Computed values

| Crystal | System | Method | Remark | Result |
|---|---|---|---|---|
| β-Si3N4 | interstitial Au atom, in the lowest-lying minimum on its diffusion path | GGA-PBEsol | not checked against measurements | defect relaxation volume in charge state +1 at EF = E_VBM 4.4 Å^3; V_rel (q = +1, EF = CBM) 6.5 Å^3 |
| antimony–bismuth neutral-atom pair in isolation | lowest state found, classical two-body scattering using the repulsive portion of V(R), COM collision energy | scalar-relativistic PBE0 | not checked against measurements | transport cross-section σtr at E = 100 eV 6.10 Å²; transport cross-section σtr at E = 300 eV 4.02 Å²; transport cross-section σtr at E = 1000 eV 2.35 Å²; transport cross-section σtr at E = 3000 eV 1.31 Å² |
| B–O bond cleavage in B(OH)2-OSi(OH)3 (a borosilicate glass cluster model) by H2F3⁻ in aqueous solution | 1 M etchant, 3 more waters treated explicitly, associative channel | r2SCAN-D4/SMD//B3LYP-D4 | this method missed its lab check | Gibbs free energy of activation ΔG‡ at 25 °C for the greatest climb from the reactants or any previously reached minimum 29.7 kJ mol⁻¹; log10 of the reaction rate per bond in 1/s from the Eyring equation at 25 °C with 1 M etchant 7.6 |
| (010) YF3 surface | reaction Y(NMe2)* + 2 F* → Y vacancy + YF2(NMe2)(g) at a top Y atom (originally bonded to 8 F), A = 1.66 nm² per surface cell | RPBE//r2SCAN+rVV10 | not checked against measurements | ΔE_des of the etch product 2.89 eV |
| B4 ZnO | Mo replacing Zn, net charge +4 e | r²SCAN | - | avg. Bader charge (4 O sites, 1.8 Å from defect center) -1.08 e; Bader effective charge of an individual O atom at a distance of 2.3 Å from the defect center -1.27 e; avg. Bader charge (3 Zn sites, 3.3 Å from defect center) 1.27 e; avg. Bader charge (6 Zn sites, 3.4 Å from defect center) 1.28 e; Bader effective charge of an individual Zn atom at a distance of 3.5 Å from the defect center 1.28 e; Bader effective charge of an individual Zn atom at a distance of 5.5 Å from the defect center 1.23 e |
| gas-phase dissociative ionization e⁻ + BH(NEtMe) → BH⁺ + NEtMe + 2 e⁻ | - | ωB97M-V//ωB97X-D3(BJ) | not checked against measurements | thermochemical reaction threshold ΔE(0 K) 14.27 eV |
| gaseous Hf(MeCp) | name: (methylcyclopentadienyl)hafnium | r2SCAN-D4//ωB97X-D3(BJ) | not checked against measurements; a ground state's spin is unsure | IE_ad 5.78 eV |
| F⁺ fragment ion production via e⁻ + SF4Br → SF3Br + F⁺ + 2e⁻ in the gas phase | - | r2SCAN-D4//ωB97X-D3(BJ) | not checked against measurements; a species has a lower, rearranged form; the neutral has a lower form | thermochemical reaction threshold ΔE(0 K) 19.33 eV |